Crystal, Space group, System, Theory, Remark, Result
cubic Al13Mn4Si4, "F-43m, No. 216", "(111) surface plane, terminated by Mn over 3 Al and, on the other side, terminated by Al over 3 Si", r2SCAN, -, averaged surface energy E_surf 1.28 J/m^2; mean tensile surface stress τ (in-plane average) 1.7 N/m
trigonal ordered MgTe0.5S0.5, "P3m1, No. 156", interstitial magnesium, r2SCAN+rVV10 with HSE06 band edges, further charges may be stable, number of unpaired spins in charge state +2 0.00; number of unpaired spins in charge state +1 1
YSi2, P6/mmm, dilute Nb solute, r2SCAN, it replaces Si, enthalpy of dissolution per solute atom at saturation 2.22 eV; misfit volume ΔV 11.7 Å³ per solute atom; maximum binding energy between the solute and a neighbouring vacancy -0.01 eV
triclinic aluminum orthovanadate, "P-1, No. 2", "aluminum-site vacancy, 2i site at (0.46, 0.38, 0.71), under the growth conditions most favorable for the defect", r2SCAN with HSE06 band edges, further charges may be stable, formation energy at the VBM for charge state +3 4.54 eV; formation energy at the VBM for charge state +2 4.34 eV; formation energy at the VBM for charge state +1 4.51 eV; formation energy at the VBM for charge state 0 5.33 eV; formation energy at the VBM for charge state -1 7.07 eV; formation energy at the VBM for charge state -2 9.12 eV
Ta2Mo2C3, C2/m, "(201) surface, ending in Mo over C", r2SCAN, -, work function 4.0 eV
Sr2VO4Cl, Pbcm, "(100) surface, ending in Cl over Sr", r2SCAN, -, height of occupied surface states above the valence-band maximum (VBM) 0.16 eV; directionally averaged tensile surface stress 0.7 N/m
MgSeO3, Pnma, "Mg migration by the vacancy mechanism, charge: 2, path: the easiest", HSE06 on a learned potential's paths, -, migration energy barrier 1.84 eV
orthorhombic yttrium oxide nitrate, "Aem2, No. 39", -, r2SCAN+rVV10, -, cell volume per atom 12 Å³ per atom